Computed values

glassy Ga2O3, O atom (of a hydroxyl; neighbours Ga at 1.83 Å (which has 4 O), Ga at 1.94 Å (4 O); H at 1.006 Å; 1.01 Å from the defect) at interstitial H (charge +1; as a hydroxyl; nearest metals Ga at 2.3 Å, Ga at 2.4 Å, Ga at 2.4 Å, Ga at 2.5 Å and Ga at 2.9 Å); HSE06 on r²SCAN geometries (remark: such values missed their lab check; a learned potential made the glass); ¹⁷O quadrupole coupling C_Q (eQV_zz/h): 6.60 MHz; EFG asymmetry parameter η: 0.18
amorphous In-Zn-O with In:Zn = 2:1, O atom (bonded to 2 In and 2 Zn; 1.83 Å from the defect) at interstitial H (charge +1; as a hydroxyl; nearest metals In at 2.6 Å, In at 2.6 Å, In at 2.7 Å, Zn at 2.8 Å and Zn at 2.9 Å); r2SCAN (remark: such values missed their lab check; a learned potential made the glass); ¹⁷O quadrupole coupling C_Q (eQV_zz/h): -1.74 MHz; EFG asymmetry parameter η: 0.42
amorphous Ga-Zn-O with Ga:Zn = 1:1, O atom (bonded to 1 Ga and 2 Zn at 1.82 to 1.92 Å), pristine, quenched model 5; r2SCAN (remark: such values missed their lab check; a learned potential made the glass); ¹⁷O quadrupole coupling C_Q (eQV_zz/h): 5.27 MHz; EFG asymmetry parameter η: 0.53
amorphous Ga-Zn oxide (Ga:Zn = 5:1), O atom (bonded to 3 Ga; 3.60 Å from the defect) at an O vacancy holding two H (charge 0; as two H on metals; the missing O was bonded to 3 Ga; nearest metals Ga at 1.7 Å, Ga at 1.9 Å, Ga at 2.0 Å, Ga at 3.2 Å and Zn at 3.2 Å); r2SCAN (remark: such values missed their lab check; a learned potential made the glass; includes a lasting rearrangement of the glass); ¹⁷O quadrupole coupling C_Q (eQV_zz/h): 5.47 MHz; EFG asymmetry parameter η: 0.44
amorphous phase of In-Ga-Zn-O with 1:1:4 cation stoichiometry, O atom (bonded to 1 In, 2 Ga and 1 Zn; 3.19 Å from the defect) at interstitial H (charge -1; as H on metal; nearest metals Zn at 1.9 Å, In at 1.9 Å, Zn at 2.2 Å, Zn at 2.5 Å and Zn at 3.2 Å); r2SCAN (remark: such values missed their lab check; a learned potential made the glass; usually not the lowest form at this charge; includes a lasting rearrangement of the glass); ¹⁷O quadrupole coupling C_Q (eQV_zz/h): 2.76 MHz; EFG asymmetry parameter η: 0.12
amorphous phase of In-Ga-Zn-O with 2:1:3 cation stoichiometry, O atom (bonded to 1 In and 3 Zn; 2.88 Å from the defect) at an O vacancy holding one H (charge +1; as H on metal; the missing O was bonded to 1 In, 1 Ga and 2 Zn; nearest metals Zn at 1.8 Å, Zn at 1.9 Å, In at 2.2 Å, Ga at 2.3 Å and Zn at 3.4 Å); HSE06 on r²SCAN geometries (remark: such values missed their lab check; a learned potential made the glass); ¹⁷O quadrupole coupling C_Q (eQV_zz/h): 1.67 MHz
amorphous phase of In-Ga-Zn-O with 1:2:1 cation stoichiometry, O atom (bonded to 1 In and 2 Ga; 3.05 Å from the defect) at an O vacancy (charge +2; the missing O was bonded to 2 In and 1 Ga; nearest metals Ga at 2.4 Å, In at 2.4 Å, In at 2.4 Å, Zn at 3.0 Å and In at 3.6 Å); LAK on r²SCAN geometries (remark: such values missed their lab check; a learned potential made the glass); ¹⁷O quadrupole coupling C_Q (eQV_zz/h): 5.58 MHz
amorphous phase of In-Ga-Zn-O with 1:4:1 cation stoichiometry, O atom (bonded to 3 Ga at 1.86 to 1.99 Å), pristine, quenched model 7; HSE06 on r²SCAN geometries (remark: such values missed their lab check; a learned potential made the glass); ¹⁷O quadrupole coupling C_Q (eQV_zz/h): 6.17 MHz
amorphous In-Zn-O with In:Zn = 1:5, O atom (bonded to 2 In and 2 Zn; 3.32 Å from the defect) at an O vacancy (charge +2; the missing O was bonded to 1 In and 2 Zn; nearest metals In at 2.1 Å, Zn at 2.3 Å, Zn at 2.4 Å, Zn at 3.1 Å and Zn at 3.1 Å); HSE06 on r²SCAN geometries (remark: such values missed their lab check; a learned potential made the glass); ¹⁷O quadrupole coupling C_Q (eQV_zz/h): -2.33 MHz
amorphous In-Zn-O with In:Zn = 1:2, O atom (bonded to 1 In and 3 Zn at 1.95 to 2.18 Å), pristine, quenched model 6; r2SCAN (remark: such values missed their lab check; a learned potential made the glass); ¹⁷O quadrupole coupling C_Q (eQV_zz/h): -1.49 MHz; EFG asymmetry parameter η: 0.25
amorphous phase of In-Ga-Zn-O with 2:3:1 cation stoichiometry, O atom (bonded to 2 Ga and 1 Zn at 1.83 to 1.93 Å), pristine, quenched model 7; r2SCAN (remark: such values missed their lab check; a learned potential made the glass); ¹⁷O quadrupole coupling C_Q (eQV_zz/h): 4.85 MHz; EFG asymmetry parameter η: 0.35
amorphous Ga-Zn-O with Ga:Zn = 1:2, O atom (bonded to 2 Ga and 1 Zn; 4.00 Å from the defect) at an O vacancy (charge 0; the missing O was bonded to 2 Ga and 1 Zn; nearest metals Zn at 1.5 Å, Ga at 1.9 Å, Ga at 2.4 Å, Ga at 2.9 Å and Zn at 3.2 Å); LAK on r²SCAN geometries (remark: such values missed their lab check; a learned potential made the glass; includes a lasting rearrangement of the glass); ¹⁷O quadrupole coupling C_Q (eQV_zz/h): 4.76 MHz
amorphous In-Ga-O with In:Ga = 1:2, O atom (bonded to 3 Ga; 2.66 Å from the defect) at an O vacancy holding one H (charge +1; as H on metal; the missing O was bonded to 3 Ga; nearest metals Ga at 1.9 Å, Ga at 1.9 Å, Ga at 2.6 Å, In at 3.2 Å and Ga at 3.3 Å); HSE06 on r²SCAN geometries (remark: such values missed their lab check; a learned potential made the glass); ¹⁷O quadrupole coupling C_Q (eQV_zz/h): 4.54 MHz
amorphous Ga-Zn-O with Ga:Zn = 2:1, O atom (of a hydroxyl; neighbours Zn at 1.85 Å (which has 4 O), Zn at 1.95 Å (3 O); H at 0.988 Å; 0.99 Å from the defect) at interstitial H (charge -1; as a hydroxyl; nearest metals Zn at 2.3 Å, Ga at 2.4 Å, Ga at 2.5 Å, Zn at 2.6 Å and Ga at 3.3 Å); HSE06 on r²SCAN geometries (remark: such values missed their lab check; a learned potential made the glass; it may ionize in a larger cell; metals trap two of the electrons); ¹⁷O quadrupole coupling C_Q (eQV_zz/h): 5.83 MHz; EFG asymmetry parameter η: 0.67
amorphous phase of InGaZnO4 (3 K/ps quench), O atom (bonded to 2 In and 1 Ga; 2.87 Å from the defect) at an O vacancy (charge +2; the missing O was bonded to 2 Ga and 2 Zn; nearest metals Ga at 2.1 Å, Zn at 2.2 Å, Zn at 2.3 Å, Ga at 2.4 Å and In at 3.4 Å); LAK on r²SCAN geometries (remark: such values missed their lab check; a learned potential made the glass); ¹⁷O quadrupole coupling C_Q (eQV_zz/h): 4.00 MHz
amorphous phase of In-Ga-Zn-O with 2:1:2 cation stoichiometry, O atom (bonded to 1 In and 3 Zn; to 2 In and 2 Zn without the defect; 3.61 Å from the defect) at an O vacancy (charge +2; the missing O was bonded to 1 In and 3 Zn; nearest metals Zn at 1.9 Å, Zn at 2.4 Å, Zn at 2.4 Å, In at 2.6 Å and Zn at 3.1 Å); LAK on r²SCAN geometries (remark: such values missed their lab check; a learned potential made the glass); ¹⁷O quadrupole coupling C_Q (eQV_zz/h): 3.08 MHz
amorphous In-Zn-O with In:Zn = 1:3, O atom (bonded to 2 In and 2 Zn at 1.96 to 2.16 Å), pristine, quenched model 7; r2SCAN (remark: such values missed their lab check; a learned potential made the glass); ¹⁷O quadrupole coupling C_Q (eQV_zz/h): 1.76 MHz; EFG asymmetry parameter η: 0.70
amorphous phase of In-Ga-Zn-O with 10:1:1 cation stoichiometry, O atom (bonded to 3 In and 1 Ga; to 2 In and 1 Ga without the defect; 3.03 Å from the defect) at an O vacancy (charge +2; the missing O was bonded to 2 In and 1 Ga; nearest metals Ga at 1.3 Å, In at 2.4 Å, In at 2.5 Å, Zn at 2.9 Å and In at 3.3 Å); r2SCAN (remark: such values missed their lab check; a learned potential made the glass; includes a lasting rearrangement of the glass); ¹⁷O quadrupole coupling C_Q (eQV_zz/h): 2.82 MHz; EFG asymmetry parameter η: 0.23
amorphous phase of In-Ga-Zn-O with 3:2:1 cation stoichiometry, O atom (bonded to 4 In; 3.76 Å from the defect) at an O vacancy with two H 2.1 and 4.1 Å away (charge +2; as one H on metal and a hydroxyl; the missing O was bonded to 1 In and 2 Ga; the metals nearest to the vacant site are Ga at 2.4 Å, In at 2.5 Å, Ga at 2.6 Å, In at 3.2 Å and In at 3.3 Å); r2SCAN (remark: such values missed their lab check; a learned potential made the glass); ¹⁷O quadrupole coupling C_Q (eQV_zz/h): 3.33 MHz; EFG asymmetry parameter η: 0.62
amorphous In-Ga-O with In:Ga = 1:5, O atom (bonded to 3 Ga; to 2 Ga without the defect; 2.53 Å from the defect) at interstitial H (charge -1; as H on metal; nearest metals Ga at 1.5 Å, In at 2.5 Å, Ga at 2.8 Å, Ga at 2.9 Å and Ga at 3.2 Å); HSE06 on r²SCAN geometries (remark: such values missed their lab check; a learned potential made the glass; usually not the lowest form at this charge); ¹⁷O quadrupole coupling C_Q (eQV_zz/h): 5.41 MHz
amorphous phase of In-Ga-Zn-O with 5:1:6 cation stoichiometry, O atom (bonded to 3 In and 1 Zn; 2.81 Å from the defect) at interstitial H (charge +1; as a hydroxyl; nearest metals Zn at 2.2 Å, In at 2.5 Å, Zn at 2.5 Å, In at 2.5 Å and In at 2.6 Å); LAK on r²SCAN geometries (remark: such values missed their lab check; a learned potential made the glass); ¹⁷O quadrupole coupling C_Q (eQV_zz/h): 1.44 MHz
amorphous In-Ga-Zn oxide (In:Ga:Zn = 5:1:3), O atom (bonded to 2 In and 1 Zn at 1.89 to 2.12 Å), defect-free, quenched sample 5; r2SCAN (remark: such values missed their lab check; a learned potential made the glass); ¹⁷O quadrupole coupling C_Q (eQV_zz/h): 4.29 MHz; EFG asymmetry parameter η: 0.16
amorphous In-Zn-O with In:Zn = 5:1, O atom (bonded to 4 In; 3.45 Å from the defect) at an O vacancy (charge +2; the missing O was bonded to 1 In and 2 Zn; nearest metals In at 2.2 Å, Zn at 2.3 Å, Zn at 2.5 Å, In at 3.2 Å and In at 3.7 Å); r2SCAN (remark: such values missed their lab check; a learned potential made the glass); ¹⁷O quadrupole coupling C_Q (eQV_zz/h): 1.89 MHz; EFG asymmetry parameter η: 0.86
amorphous In-Ga-O with In:Ga = 3:1, O atom (bonded to 2 In and 1 Ga; 3.07 Å from the defect) at interstitial H (charge -1; as H on metal; nearest metals In at 1.9 Å, In at 2.0 Å, Ga at 2.7 Å, In at 3.2 Å and In at 3.2 Å); r2SCAN (remark: such values missed their lab check; a learned potential made the glass; usually not the lowest form at this charge; includes a lasting rearrangement of the glass); ¹⁷O quadrupole coupling C_Q (eQV_zz/h): 5.86 MHz; EFG asymmetry parameter η: 0.56
amorphous Ga-Zn-O with Ga:Zn = 1:5, O atom (bonded to 3 Ga; 2.82 Å from the defect) at an O vacancy holding one H (charge -1; as H on metal; the missing O was bonded to 2 Ga and 1 Zn; nearest metals Ga at 1.6 Å, Zn at 2.0 Å, Ga at 2.9 Å, Zn at 3.0 Å and Zn at 3.3 Å); HSE06 on r²SCAN geometries (remark: such values missed their lab check; a learned potential made the glass; metals trap two of the electrons, and in HSE06 such forms are almost never as stable as charge +1); ¹⁷O quadrupole coupling C_Q (eQV_zz/h): 5.96 MHz
amorphous phase of In-Ga-Zn-O with 3:1:1 cation stoichiometry, O atom (bonded to 4 In; 2.66 Å from the defect) at an O vacancy holding two H (charge 0; as two H on metals; the missing O was bonded to 4 In; nearest metals In at 2.1 Å, In at 2.2 Å, In at 2.4 Å, In at 2.6 Å and In at 3.8 Å); HSE06 on r²SCAN geometries (remark: such values missed their lab check; a learned potential made the glass; the structure isn't a minimum in HSE06); ¹⁷O quadrupole coupling C_Q (eQV_zz/h): 3.76 MHz
amorphous In-Ga-Zn oxide (In:Ga:Zn = 1:3:2), O atom (bonded to 2 In and 1 Ga; 3.34 Å from the defect) at an O vacancy (charge 0; the missing O was bonded to 3 Ga; nearest metals Ga at 1.6 Å, Ga at 2.5 Å, Zn at 2.6 Å, Ga at 2.6 Å and Ga at 3.3 Å); r2SCAN (remark: such values missed their lab check; a learned potential made the glass); ¹⁷O quadrupole coupling C_Q (eQV_zz/h): 6.22 MHz; EFG asymmetry parameter η: 0.26
amorphous In-Ga-O with In:Ga = 2:1, O atom (bonded to 2 In and 1 Ga; 2.66 Å from the defect) at an O vacancy holding two H (charge 0; as two H on metals; the missing O was bonded to 4 In; nearest metals In at 2.2 Å, In at 2.2 Å, In at 2.3 Å, In at 2.4 Å and Ga at 3.7 Å); HSE06 on r²SCAN geometries (remark: such values missed their lab check; a learned potential made the glass); ¹⁷O quadrupole coupling C_Q (eQV_zz/h): 5.06 MHz
amorphous phase of In-Ga-Zn-O with 4:1:1 cation stoichiometry, O atom (bonded to 1 In, 1 Ga and 1 Zn at 1.88 to 2.12 Å), pristine, quenched model 7; HSE06 on r²SCAN geometries (remark: such values missed their lab check; a learned potential made the glass); ¹⁷O quadrupole coupling C_Q (eQV_zz/h): 3.49 MHz
glassy In2O3, O atom (bonded to 4 In; 3.74 Å from the defect) at interstitial H (charge +1; as a hydroxyl; nearest metals In at 2.6 Å, In at 2.6 Å, In at 2.6 Å, In at 2.7 Å and In at 2.8 Å); HSE06 on r²SCAN geometries (remark: such values missed their lab check; a learned potential made the glass); ¹⁷O quadrupole coupling C_Q (eQV_zz/h): 1.68 MHz
amorphous phase of In-Ga-Zn-O with 1:3:6 cation stoichiometry, O atom (bonded to 2 In and 2 Zn; 2.71 Å from the defect) at interstitial H (charge -1; as H on metal; nearest metals Zn at 1.7 Å, Zn at 1.8 Å, Zn at 1.9 Å, Zn at 2.4 Å and Ga at 3.1 Å); LAK on r²SCAN geometries (remark: such values missed their lab check; a learned potential made the glass; usually not the lowest form at this charge; includes a lasting rearrangement of the glass); ¹⁷O quadrupole coupling C_Q (eQV_zz/h): -3.02 MHz